Computed values

clean TiN(100) slab, surface Ti atom (bonded to 5 N, and to N of the adsorbate; 0.1 Å below the adsorbate-free surface's top heavy atom) beside intact adsorbed SiH3(NMe2), coverage 0.86 per nm²; r2SCAN ΔSCF on r2SCAN+rVV10 geometries (remark: its lab check passed, but had no case like this; its calibration, in a metal, may not carry over); core-level Ti 2p3/2 binding energy (from the Fermi level, calibrated to one measured line): 454.76 eV